DFT results

According to ωB97M-V//PBE0-D3(BJ), the gas-phase reaction NiCl2 + H2 → NiHCl + HCl (remark: not checked against measurements; the program warned about an electronic state) has a reaction enthalpy at 298 K of 133.0 kJ/mol, a Gibbs energy of reaction at 298 K and 1 bar of 121 kJ/mol, a Gibbs energy of reaction at 500 K and 1 bar of 112 kJ/mol and a Gibbs energy of reaction at 700 K and 1 bar of 104 kJ/mol.
According to HSE06 ΔSCF on r2SCAN geometries, a Ga atom (neighbours O at 1.87, 1.88 and 1.92 Å; H at 1.54 Å; nearest metal In at 2.93 Å; 1.54 Å from the defect) at an O vacancy holding two H (charge 0; as two H on metals; the missing O was bonded to 1 In and 2 Ga; nearest metals Ga at 1.9 Å, In at 2.4 Å, In at 3.1 Å, Ga at 3.3 Å and Ga at 3.4 Å) in amorphous In-Ga oxide (In:Ga = 1:2) (remark: not checked against measurements; a learned potential made the glass; includes a lasting rearrangement of the glass) has a core-level Ga 2p binding-energy shift (relative to its element's mean in the defect-free film) of -0.38 eV.
According to transition-state theory on HSE06-D3(BJ)//r2SCAN+rVV10, the reaction MoOCl4 → MoOCl3* + Cl* on bare amorphous HfO2 substrate (1.19 nm² surface unit cell, gas-phase pressure of 10 Pa) (remark: r2SCAN+rVV10 missed its lab check on sticking probabilities; an upper limit; no saddle was found; one patch of a glass that a learned potential made) has a log10 of the reaction probability per collision (250 °C) of 0.0.
According to rev-vdW-DF2//r2SCAN+rVV10, the etch step (*N)SiF3 + HF(g) + HF(g) → *NH + HF(g) + SiF4(g) (HF breaking the last Si-N back bond, with a second HF as the proton's relay; once the site has reacted with 2 HF) on amorphous Si3N4 with surface concentrations [F] = 4.3 nm⁻² and [NH] = 4.3 nm⁻² (Si center with bond distances of 1.57, 1.57 and 1.58 Å to F and 1.68 Å to N before reaction, 1.68 Å bond cleaved, 1.16 nm² simulation cell) (remark: r2SCAN+rVV10 missed its lab check on barriers; a higher saddle may lie on the way; its edge-sharing tetrahedra may be unusually reactive; one patch of a glass that a learned potential made; one site of one small amorphous model; the reference surface relaxed to a lower form; the surface is metastable, as it has a lower form) has a transition-state energy (relative to the separated reactants) of 0.03 eV and a reverse barrier (from the adsorbed products) of 1.05 eV.
At the rev-vdW-DF2//r2SCAN+rVV10 level, the reaction CH2* → CH* + H* (decomposition of an adsorbed fragment; the group's H moves to a surface Si atom that is bonded to its site) bridging neighbouring atoms of two dimers in one row (Si and Si) on otherwise clean Si(001)-2×1 (2.36 nm² cell) (remark: r2SCAN+rVV10 missed its lab check on barriers; a state with two lone dangling bonds may have a lower, spin-polarized form) shows an activation barrier of 1.76 eV and a reverse barrier of 1.11 eV.
At the rev-vdW-DF2 level, CHC adsorbed on Cu(111) (remark: this method missed its lab check) shows a formation energy (against CH4(g) and H2(g)) of 3.88 eV.
According to CCSD(T)//ωB97X-D3(BJ), the gas-phase dissociation ZrF2Cl2 → ZrFCl2 + F (remark: not checked against measurements) has a bond dissociation energy at 0 K of 6.59 eV.
At the CCSD(T)//ωB97X-D3(BJ) level, SiH2Cl2 + N2H4 → SiH2ClNHNH2 + HCl (gas-phase protonolysis) (remark: the same calculation in ωB97M-V missed its lab check on activation energies) shows an activation enthalpy at 298 K (from separated reactants, singlet path) of 28.6 kJ/mol.
At the HSE06 on HSE06+D3(BJ) geometries level, an Al atom (bonded to 5 O at 1.72 to 2.12 Å; 5.0 Å into the amorphous Al2O3 from the interface) in a stack of non-crystalline Al2O3 on top of a single WSe2 monolayer (remark: one small model of the interface) shows an intrinsic-atomic-orbital (IAO) charge of Al (ground state) of 1.34 e.
At the r2SCAN-D4/SMD//B3LYP-D4 with no outer waters level, the aqueous equilibrium [Mn(NH3)2(H2O)4]²⁺ + NH3 ⇌ [Mn(NH3)3(H2O)3]²⁺ + H2O (remark: the same calculation in ωB97M-V/SMD missed its lab check; the method's mean absolute error on like measurements is 8.8 log units) shows a log10 of the binding constant at 25 °C of 2.3.
According to rev-vdW-DF2, adsorbed CH3NCH on W(110) (remark: this method missed its lab check) has a formation energy (against CH4(g), NH3(g) and H2(g)) of 0.31 eV.
According to r2SCAN meta-GGA, an Ru atom inserted into amorphous MoN (largest interstitial voids as initial sites, relaxed, arithmetic mean over sites) (remark: this method missed its lab check; a learned potential made the glass; a lower path may be missing; single hops understate the barrier to diffusion) has a barrier of the easiest single hop of 1.56 eV and a solution energy at the easiest hop's saddle (against bulk Ru) of 2.49 eV.
According to rev-vdW-DF2//r2SCAN+rVV10, the reaction [CHO2]* + Ru(EtCp)2 → EtCp* + [CHO2]Ru(EtCp) (Ru(EtCp)2 = bis(ethylcyclopentadienyl)ruthenium) at a full inhibitor layer of HCOOH (bound by HCOOH + OH* → CHO2* + H2O; 4.1 per nm²) on amorphous SiO2 with 4.1 OH/nm² (1.45 nm² periodic slab model) (remark: not checked against measurements; from a constrained structure, not a true saddle; one patch of a glass that a learned potential made; the slab has a lower form) has a transition-state energy (relative to the separated reactants) of 2.54 eV and an activation barrier (from the adsorbed state) of 3.26 eV.
At the LAK on r2SCAN geometries level, an O atom (bonded to 1 In and 2 Ga at 1.85 to 2.11 Å) (the lower in coupling of 2 such) in amorphous InGaZnO_x (In/Ga/Zn molar ratio 2/2/1) (quenched sample no. 5, free of defects) (remark: such values missed their lab check; a learned potential made the glass) shows a quadrupole coupling C_Q of ¹⁷O of 4.23 MHz.
At the r2SCAN with half a core hole level, an O atom (neighbours Zn at 1.97 Å (which has 5 O), Zn at 2.02 Å (4 O), In at 2.15 Å (5 O), In at 2.23 Å (6 O)) in a-InGaZnO4 (low density, 4.75 g/cc) (melt-quench model no. 2, without defects, 1 eV smearing, energy calibration from the experimental ZnO peak position) (remark: such values missed their lab check; a learned potential made the glass) shows an onset of the O K-edge absorption (where the cross-section reaches 0.25 Mb) of 531.31 eV, a centroid of the O K-edge absorption (over 528 to 548 eV) of 538.69 eV, a peak energy of the O K-edge absorption (1st of 3 peaks) of 534.1 eV, a peak energy of the O K-edge absorption (2nd of 3 peaks) of 537.9 eV and a peak energy of the O K-edge absorption (3rd of 3 peaks) of 540.4 eV.
According to r2SCAN meta-GGA, RuAl (CsCl structure) Σ3 (112)[1-10] STGB containing Ag substituted for Ru (solute coverage of 1.15 nm⁻²) (remark: not checked against measurements; the solute's site lies off the boundary plane) has a segregation energy from the same sort of site in bulk RuAl (negative if bound) (most stable site) of -0.01 eV.
At the r2SCAN+rVV10 level, the antipolar Pbca polymorph of ZrO2 co-substituted with lanthanum (12.5% of metal sites) and cerium (6.25% of metal sites) and compensated by oxygen vacancies (3.12% of oxygen sites) (cell and ions relaxed to zero stress, single Zr26La4Ce2O62 SQS cell) (remark: the antipolar phase is strongly distorted) shows a mean Bader charge of La of 2.15 e, a mean Bader charge of Zr of 2.68 e, a mean Bader charge of Ce of 2.40 e and a mean Bader charge of O of -1.34 e.
At the LC-ωPBE-D3(BJ)/SMD//B3LYP-D4 level, the aqueous cleavage of the Si-Si bond of Si(AsH2)(SiH3)(OH)-SiH3 (a cluster model of silicon with arsenic) by HF2⁻ (with 3 extra explicit water molecules and 1 M etchant, via an associative route) (remark: this method missed its lab check; in ωB97M-V/SMD it lies below a neighboring minimum, so is no barrier from that side) shows a Gibbs energy of the third transition state relative to the separated reactants (3 H transfers, 25 °C) of 75.5 kJ/mol.
According to r2SCAN+rVV10, Mo(CO)6 adsorbed on the clean Rh(111) surface (1.01 intact molecules per nm²) (remark: at best metastable, as a reacted form is lower in r2SCAN+rVV10) has a shortest nonbonded distance from adsorbate O to surface Rh of 2.82 Å.
According to HSE06 hybrid DFT, CaPb3 (#221) (structure optimized with r2SCAN) (remark: the lattice has imaginary phonons at 295 K in one or more functionals) has a product ρλ of resistivity and mean free path (constant mean free path) of 22.6 ×10⁻¹⁶ Ω m².
At the optB88-vdW//rev-vdW-DF2 level, the reaction Ru(hfac)2(CO)2* + H* → Ru(hfac)(CO)2* + Hhfac* on Ru(0001) (Hhfac: hexafluoroacetylacetone (enol), hfac: hexafluoroacetylacetonate) (remark: this method puts whole depositions too far uphill) shows a reaction energy (each species adsorbed separately) of -0.97 eV.
According to r2SCAN+rVV10, rutile TiO2 with 1 Te for Ti in 16 formula units (stress-free, space group Fmm2) (remark: not checked against measurements; its symmetry isn't settled) has an effective coordination number of Te of 5.7, a largest displacement of Te from its ideal site of 0.04 Å and a largest displacement of O from its ideal site of 0.29 Å.
At the transition-state theory on HSE06-D3(BJ)//r2SCAN+rVV10 level, MoO2Cl2 adsorbed on a full inhibitor layer of butanoic acid (bound by nPrCOOH + OH* → C4H7O2* + H2O; 4.5 per nm²) on amorphous Al2O3 with 7.2 OH/nm² (1.11 nm² periodic slab model) (remark: not checked against measurements; one patch of a glass that a learned potential made; the slab has a lower form; with estimated vibrations) shows a log10 of the rate constant of molecular desorption in s⁻¹ (250 °C) of 12.6.
At the optB88-vdW//rev-vdW-DF2 level, CH3N(CH)CH2CH2N(CH2)CH3 adsorbed on Al/Co-terminated CoAl(110) (remark: the same calculation in rev-vdW-DF2 missed its lab check; some starts fell apart, so it may be short-lived) shows a formation energy (against CH4(g), NH3(g) and H2(g)) of 5.57 eV.